Simulation summary

## Pd$_{4}$BaP$_{2}$(0 1 0) [Cmmm]
RPBE results
energy of hydrogen adsorption with the revised Perdew–Burke–Ernzerhof (RPBE) functional: 0.03 eV

## Bi$_{10}$Ra$_{11}$ [Immm]
r2SCAN+rVV10 results
E$_{f}$: -1.02 eV per atom

## NiMg$_{8}$Cu$_{15}$O$_{32}$ [C2/m]
r2SCAN+U results
site magnetic moment (max.): 2.05 μB
μ_0M_s: 0.06 T

## Re$_{2}$Si [I4/mmm]
r²SCAN results
total magnetic moment per atom: 0.00 μB/atom

## CaPtSi [P21/c], neutral Ca vacancy
r²SCAN results
total magnetic moment difference (cell with one vacancy minus perfect cell): 0.00 μB

## GaPr$_{3}$O$_{6}$ [Cmc2$_{1}$]
r²SCAN results
density: 6.38 g/cm^3
energy above the lowest-energy combination of other phases: -18 meV per atom

## Y2HfN [Immm]
r²SCAN results
mean atomic volume: 22.1 Å³/atom

## SnAl$_{2}$Ti$_{5}$ [I4/mmm]
r²SCAN results
remark: the magnetic order is undecided
site magnetic moment (max.): 0.37 μB
μ_0M_s: 0.00 T
magnitude of the spin polarisation P at the Fermi energy: 0.00 %
energy gain of the FM state over the most stable alternative spin configuration: -3 meV per magnetic atom

## LaSbS$_{3}$ [Pnma]
r²SCAN results
density: 4.99 g/cm^3
energy above the lowest-energy combination of other phases: 41 meV per atom
cohesive energy per atom: 4.44 eV per atom

## K$_{2}$TeSe$_{2}$ [Cmc2$_{1}$]
r2SCAN+rVV10 results
density: 3.86 g/cm^3
energy above the lowest-energy combination of other phases: -47 meV per atom
cohesive energy per atom: 2.93 eV per atom

## TaKB$_{2}$O$_{6}$ [Pmn2$_{1}$]
HSE results
calculated bandgap: 5.29 eV

## AlWSi(2-1-12) [P3$_{2}$12]
r²SCAN results
work function: 4.59 eV

## Ir$_{8}$FeNi$_{7}$La$_{16}$O$_{48}$ [P-1]
r2SCAN+U results
E$_{f}$: -2.50 eV per atom

## Ir$_{2}$La$_{2}$Si(3 1 -1) [C2/c]
LDA results
work function: 3.50 eV

## TaLiTeO$_{6}$(02-21) [R3]
r2SCAN+rVV10 results
surface energy: 1.60 J/m^2

## Be$_{7}$OsGe$_{8}$As$_{16}$(0 0 1) [P1]
r²SCAN results
surface energy: 0.76 J/m^2

## TaTlS$_{3}$ [Pnma]
r²SCAN results
E$_{f}$: -0.96 eV per atom

## YPd2Al [P63/mmc]
r²SCAN results
rigidity modulus: 39 GPa
elastic modulus (E): 105 GPa

## Hf2BN [Cmcm]
HSE results
calculated bandgap: 0.00 eV

## 2H-WSe2 [P63/mmc], interstitial S
the study of a defect in HSE06 (with r2SCAN+rVV10's lattice and size correction) results
HSE06 donor ionization energy: 1.51 eV
HSE06-calculated depth ΔE of the deepest defect level from the closer of E$_{c}$ and E$_{v}$: 0.02 eV

## TaFeSe$_{3}$ [P2$_{1}$/m]
r2SCAN+rVV10 results
mean atomic volume: 21.9 Å³/atom

## Nb$_{6}$Mg$_{3}$O$_{11}$(0001) [P-3m1]
r2SCAN+rVV10 results
electron affinity at the semilocal level: 2.93 eV
semi-local DFT ionization potential (IP): 3.41 eV

## SrEr2O4 [Pnma]
r²SCAN results
elongation of the Wulff polyhedron: 1.057
flatness of the crystal's equilibrium form: 1.14
Wulff area fraction of the main facet family: 26 %
mean specific surface energy of the Wulff polyhedron: 1.31 J/m^2
formation energy of a 5 nm nanoparticle: -3.557 eV per atom
degree of sphericity of the equilibrium crystal habit: 0.94

## WC-type ZrS(10-10) [P-6m2]
r2SCAN+rVV10 results
surface energy: 1.86 J/m^2

## Hf6In2N [Fm-3m], (111) surface
r²SCAN results
remark: on (111), next to Hf
r²SCAN barrier height ΔE‡ for dissociating adsorbed H$_{2}$: 0.02 eV
E$_{TS}$ for H$_{2}$ dissociation in r2SCAN: -0.53 eV
final-state energy for H$_{2}$ dissociation onto adjacent sites (r2SCAN): -2.56 eV

## Hf7Sn8TcF48 [Fm-3m]
r2SCAN0 results
remark: the magnetic order is undecided
site magnetic moment (max.): 1.80 μB
μ_0M_s: 0.03 T

## NiAs-type PtSb [P6$_{3}$/mmc]
GGA-PBEsol results
rigidity modulus: 36 GPa
elastic modulus (E): 98 GPa

## MnSb2O6 [P321]
r2SCAN+U results
remark: with a gain too small to trust
spin-spiral twist rate q: 148 ° per nm
spin-spiral period: 24 Å
angle away from parallel or antiparallel alignment for the spiral's nearest rotating spins: 70 deg

## Mg4Te3S [P-43m]
r2SCAN+rVV10 results
total magnetic moment per atom: 0.00 μB/atom

## Nb$_{2}$P$_{4}$O$_{15}$(1 1 1) [P2$_{1}$]
r²SCAN results
surface energy: 0.82 J/m^2

## ScSbTe$_{3}$ [P2$_{1}$/m]
r2SCAN+rVV10 results
energy per unit area required to peel a layer from the bulk: 18.2 meV/Å²
exfoliation energy excluding the vdW contribution: 3.68 meV/Å²

## Zn$_{2}$CdMgSe$_{4}$ [I-42m]
HSE results
calculated smallest valence-to-conduction band separation at the same k-point: 2.35 eV
calculated E$_{g}$ (with SOC): 2.21 eV
density: 4.78 g/cm^3
energy above the lowest-energy combination of other phases: 15 meV per atom